Computed values

When an In atom (bonded to 5 O; 3.56 Å from the defect) at interstitial H (charge +1; as a hydroxyl; nearest metals Ga at 2.5 Å, Ga at 2.6 Å, Ga at 2.8 Å, Ga at 2.9 Å and In at 3.1 Å) in a-InGaO (In:Ga = 1:2) is calculated with r2SCAN (remark: such values missed their lab check, which had only other elements; a learned potential made the glass; includes a lasting rearrangement of the glass), the QCC C_Q for In-115 is 214 MHz and the electric field gradient asymmetry parameter is 0.14. When an In atom (bonded to 4 O and 1 H; to 4 O without the defect; 1.87 Å from the defect) at an O vacancy holding one H (charge -1; as H on metal; the missing O was bonded to 2 In and 1 Zn; nearest metals In at 1.7 Å, Zn at 1.8 Å, In at 2.6 Å, Zn at 2.8 Å and In at 3.0 Å) in a-InZnO (In:Zn = 1:5) is calculated with r2SCAN (remark: such values missed their lab check, which had only other elements; a learned potential made the glass; it may ionize in a larger cell; metals trap two of the electrons, and in HSE06 such forms are almost never as stable as charge +1), the QCC C_Q for In-115 is 185 MHz and the electric field gradient asymmetry parameter is 0.23. When an In atom (bonded to 5 O; 2.62 Å from the defect) at interstitial H (charge +1; as a hydroxyl; nearest metals Zn at 2.3 Å, In at 2.4 Å, In at 2.6 Å, In at 2.7 Å and In at 3.5 Å) in amorphous indium gallium zinc oxide with an atomic ratio of In:Ga:Zn = 3:2:1 is calculated with LAK on r2SCAN geometries (remark: such values missed their lab check, which had only other elements; a learned potential made the glass), the QCC C_Q for In-115 is 189 MHz. When an In atom (bonded to 6 O; 3.98 Å from the defect) at an O vacancy with one H 3.4 Å away (charge -1; as H on metal; the missing O was bonded to 3 In and 1 Ga; the metals nearest to the vacant site are Ga at 1.5 Å, Zn at 1.9 Å, Ga at 2.2 Å, Zn at 3.2 Å and Ga at 3.3 Å) in amorphous InGaZnO4 is calculated with LAK on r2SCAN geometries (remark: such values missed their lab check, which had only other elements; a learned potential made the glass; metals trap two of the electrons, and in HSE06 such forms are almost never as stable as charge +1; the sign means little, as η is near 1), the QCC C_Q for In-115 is 142 MHz.